DFT results

[PBEsol on rescaled r2SCAN geometries] Ni3Si in Pm-3m, N trapped at a vacancy of Ni (remark: not checked against measurements): log10 of the vacancies per host atom needed to trap half of the N (100 °C) = -12.5, log10 of the vacancies per host atom needed to trap half of the N (400 °C) = -7.4, log10 of the vacancies per host atom needed to trap half of the N (800 °C) = -5.0
[rev-vdW-DF2] S-site Br in free-standing GaS single layer (remark: a lower bound, as the guest's own compounds aren't counted; not checked against measurements): formation energy when neutral (Ga-rich, with Br from solid Br) = 0.41 eV, formation energy when neutral (S-rich, with Br from solid Br) = 1.68 eV
[RPBE on r2SCAN geometries] Nb in Im-3m, Rh_Nb at the unstable stacking fault along the 1/2[1-11] slip path on (110) (remark: not checked against measurements): segregation energy (on the site nearest the fault plane, negative if bound) = 0.223 eV, segregation energy (on the lowest site near the fault, negative if bound) = 0.036 eV
[PBEsol ΔSCF on r2SCAN geometries] alpha-quartz SiO2 in P3221, Au interstitial, charge +1, atom: O with 2 Si at 1.68 to 1.69 Å and 1 Au at 2.07 Å, 2.1 Å from the defect (remark: such values missed their lab check): core-level O 1s binding-energy shift (relative to the perfect crystal) = 1.87 eV